Calculated properties

compound & symmetry & theory & result \\
\hline
CuTe2Cl & P21 & r2SCAN+rVV10 & barrier height for layer gliding 5.29 meV Å⁻²; sliding energy barrier (higher value if there are two interlayer gaps) 5.29 meV Å⁻² \\
BiCl3 (bismuth chloride) & No. 11 & r2SCAN+D4 & barrier height for layer gliding 4.57 meV Å⁻² \\
1T-Br2CGd2 & - & r2SCAN+rVV10 & barrier height for layer gliding 1.18 meV Å⁻²; sliding energy barrier (higher value if there are two interlayer gaps) 1.18 meV Å⁻² \\
AlClSe & No. 58 & r2SCAN+rVV10 & barrier height for layer gliding 0.00 meV Å⁻²; sliding energy barrier (higher value if there are two interlayer gaps) 0.00 meV Å⁻² \\
ThIrC6 (thorium iridium carbide) & No. 191 & r2SCAN+rVV10 & barrier height for layer gliding 0.82 meV Å⁻²; sliding energy barrier (higher value if there are two interlayer gaps) 0.82 meV Å⁻² \\